1. Tl3AuO6 (space group P-1): DFT-r2SCAN average volume of thallium atoms by Bader partitioning 15.7 Å^3, average volume of gold atoms by Bader partitioning 17.2 Å^3, average volume of oxygen atoms by Bader partitioning 12.1 Å^3
2. SrAl2(PO4)2F2 (space group P212121): DFT-r2SCAN electric field gradient V_zz at Sr 11.3 ×10²¹ V/m², quadrupole asymmetry parameter for strontium 0.15, magnitude of e²qQ/h at the Sr site 83.3 MHz, maximum strontium nuclear quadrupole resonance (NQR) frequency 13.9 MHz
3. Ni2GeF8 (space group C2/m): r2SCAN+U minimum Ge–F interatomic distance 1.79 Å, minimum Ni–F interatomic distance 1.97 Å
4. La2BiTe (space group R-3m): r2SCAN+rVV10 K_0 57 GPa
5. TiCuIn2 (space group P4/mmm): DFT-r2SCAN per-atom electron population of the occupied Ti(3d) states 3.0, occupied Ti 3d band center relative to the Fermi level -1.36 eV, per-atom electron population of the occupied Cu(3d) states 9.7, occupied Cu 3d band center relative to the Fermi level -2.97 eV, per-atom electron population of the occupied In(5s) states 1.1, occupied In 5s band center relative to the Fermi level -6.12 eV
6. Mg2Cr2O7 (space group P-1): r2SCAN+U shifted to the HSE06 gap theoretical onset energy in excess of the band gap E_g 0.20 eV, photon energy at which the direct absorption coefficient reaches 10 μm⁻¹ 2.32 eV, 589 nm absorption coefficient due to k-conserving transitions 7.4 per μm, ideal PCE at 0.5 μm absorber thickness (direct transitions only) 21.0 %
7. melilite-type Ba2CdGe2O7: DFT-r2SCAN minimum Ge–O interatomic distance 1.72 Å, minimum Cd–O interatomic distance 2.16 Å, minimum Ba–O interatomic distance 2.74 Å
8. YSc2Mg2 (space group Cmcm): DFT-r2SCAN volume scaling exponent of the magnetic moment 0.32, bulk modulus 48.3 GPa
9. BaCaPb2Cl8 (space group Pmmm): r2SCAN shifted to the HSE06 gap+SOC photon energy at which the direct absorption coefficient reaches 1 μm⁻¹ 4.32 eV, theoretical onset energy in excess of the band gap E_g 0.56 eV, photon energy at which the direct absorption coefficient reaches 10 μm⁻¹ 4.51 eV, 589 nm absorption coefficient due to k-conserving transitions 0.00 per μm, ideal PCE at 0.5 μm absorber thickness (direct transitions only) 0.0 %
10. TaS3 (space group C2/m): r2SCAN+rVV10 (remark: metallic, and in good metals electrons carry most of the heat) K/G 1.85, longitudinal elastic wave velocity (v_l) 3.48 km s⁻¹, v_t 1.95 km s⁻¹, Debye sound velocity v_D 2.17 km s⁻¹, Θ_D 239 K, minimal lattice thermal conductivity (k_min) 0.56 W/m-K
11. Rb2US2Br2 (space group I4/mmm): r2SCAN+rVV10 electron mass m* in the basal (ab) plane 3.4 m_e
12. MnFeO4 (space group P2/c): r2SCAN+U second-order elastic constant C46 24.3 GPa